When ordered Mg$_{0.25}$Cd$_{0.5}$Hg$_{0.25}$Te [Cm, #8] (+2.4% uniaxial strain along [001]) is calculated with MACE-MPA-0 (machine-learned potential), the strain energy is 2.369 meV per atom and the longitudinal stress in uniaxial tension (+) or compression (−) is 0.895 GPa. When Ag6InSn [P4/mmm] (-1% biaxial strain in the (100) plane) is calculated with DFT (PBE), the average DOS within approximately ±0.2 eV of the Fermi level is 0.287 states/eV per atom, the strain energy is 0.395 meV per atom and the average in-plane stress (tensile positive) is -0.548 GPa.